First-principles data

Ge1 Sn1 (No. 186) by r²SCAN → shear modulus (Hill average) 34.50 GPa, Young's modulus (Hill average) 85.68 GPa, energy relative to the P3m1 structure -44.53 meV/atom, Poisson's ratio (Hill average) 0.242, Vickers hardness (empirical estimate) 5.209 GPa, longitudinal speed of sound in a polycrystal 4.284 km/s
I1 K4 P1 (No. 166) by GGA-PBEsol (remark: doubtful: differences from other cells or methods may come from unequal k-meshes, smearings or other settings) → shear modulus (Hill average) 5.67 GPa, Young's modulus (Hill average) 14.38 GPa, elastic constant C11 20.57 GPa, elastic constant C12 8.24 GPa, elastic constant C13 6.10 GPa, elastic constant C33 13.66 GPa
Cd2 Se1 Te1 (No. 156) by LDA → shear modulus (Hill average) 13.75 GPa, Young's modulus (Hill average) 37.98 GPa, energy relative to the P-4m2 structure 6.37 meV/atom
cadmium(II) oxide (No. 216) by GGA-PBEsol → shear modulus (Hill average) 15.77 GPa, Young's modulus (Hill average) 45.04 GPa, elastic constant C11 113.4 GPa, elastic constant C12 100.7 GPa, elastic constant C44 28.46 GPa, Poisson's ratio (Hill average) 0.428
zinc-blende SiGe by GFN1-xTB (tight binding) → shear modulus (Hill average) 39.20 GPa, Young's modulus (Hill average) 100.4 GPa, energy relative to the Imm2 structure 8.91 meV/atom
Ga1 N3 Sc2 (No. 164), constrained to the Sc₂AlN₃ lattice by GGA-PBEsol → shear modulus (Hill average) 138.9 GPa, Young's modulus (Hill average) 351.7 GPa, elastic constant C11 477.8 GPa, elastic constant C12 157.3 GPa, elastic constant C13 126.8 GPa
beta-molybdenum disilicide (No. 180) by PET-OMAD-S (machine-learned potential) → shear modulus (Hill average) 133.3 GPa, Young's modulus (Hill average) 327.6 GPa, elastic constant C11 385.4 GPa, elastic constant C12 81.40 GPa, elastic constant C13 129.3 GPa, elastic constant C33 364.1 GPa [measured: MoSi2 (tetragonal, I4/mmm): shear modulus = 164.8 GPa (sample density 5.991 g/cm3, about 96% dense), Young's modulus = 388.6 GPa (about 96% dense, 6.041 g/cc)]
ScTaB4 (Pmmm) by PET-OMAD-S (machine-learned potential) → shear modulus (Hill average) 215.4 GPa, Young's modulus (Hill average) 488.4 GPa